Computed values

subsurface interstitial H under the Al/Ir-terminated IrAl(110) surface, 2.0 H atoms/nm², most stable site up to 2.15 Å deep
functional: rev-vdW-DF2
vibrational wavenumber of H in the frozen host (lowest of its three modes): 861 cm-1
middle of the three vibrational frequencies of H (host atoms fixed): 988 cm-1
highest of the three vibrational frequencies of H (host atoms fixed): 1274 cm-1

excess hydrogen atom in a-WSi₂, in one cell, at the most stable site, with nearby atoms W 1.78, Si 1.79, Si 2.55 Å away
functional: r2SCAN
remark: a learned potential made the glass
vibrational frequency ν_min of H (lowest of 3 modes, fixed host): 682 cm-1
H vibrational frequency (host atoms fixed, middle of three modes): 840 cm-1
highest of the three H vibrational frequencies with host atoms fixed: 1616 cm-1

adatom of hydrogen on the (111)-oriented palladium surface, 1.7 H/nm², most stable site
functional: rev-vdW-DF2
vibrational wavenumber of H in the frozen host (lowest of its three modes): 839 cm-1
middle of the three vibrational frequencies of H (host atoms fixed): 847 cm-1
highest of the three vibrational frequencies of H (host atoms fixed): 971 cm-1

atomic H on the Si-terminated IrSi(011) surface, axes b < a < c, 1.3 H atoms/nm², most stable site
functional: rev-vdW-DF2
vibrational wavenumber of H in the frozen host (lowest of its three modes): 469 cm-1
middle of the three vibrational frequencies of H (host atoms fixed): 477 cm-1
highest of the three vibrational frequencies of H (host atoms fixed): 2096 cm-1

subsurface H interstitial at the Si-terminated Mo₃Si(110) surface, 1.5 H/nm², most stable site at a depth of 2.15–4.3 Å
functional: rev-vdW-DF2
vibrational wavenumber of H in the frozen host (lowest of its three modes): 1240 cm-1
middle of the three vibrational frequencies of H (host atoms fixed): 1269 cm-1
highest of the three vibrational frequencies of H (host atoms fixed): 1829 cm-1

subsurface interstitial H under the Ru(0001) surface, 1.7 H atoms/nm², most stable site 2.15 to 4.3 Å deep
functional: rev-vdW-DF2
vibrational wavenumber of H in the frozen host (lowest of its three modes): 870 cm-1
middle of the three vibrational frequencies of H (host atoms fixed): 965 cm-1
highest of the three vibrational frequencies of H (host atoms fixed): 972 cm-1

transition-state structure for H diffusing into NiSi(111) (Ni/Si termination), axes b < a < c, the most weakly bound atom of an adsorbed layer of 10.4 H atoms/nm² (8 per cell), with the others left on the surface, between its most stable site on the surface and that up to 2.15 Å deep
functional: rev-vdW-DF2
frequency ν of the softer of the two H vibrations perpendicular to the diffusion path, host held fixed: 978 cm-1
frozen-host vibration frequency of the hydrogen atom for the harder of its two modes transverse to the path: 1418 cm-1

the transition state for diffusion of H into the Si-terminated tetragonal MoSi2(112) surface, 1.2 H atoms/nm², between its most stable site on the surface and that up to 2.15 Å deep
functional: rev-vdW-DF2
frequency ν of the softer of the two H vibrations perpendicular to the diffusion path, host held fixed: 623 cm-1
frozen-host vibration frequency of the hydrogen atom for the harder of its two modes transverse to the path: 1884 cm-1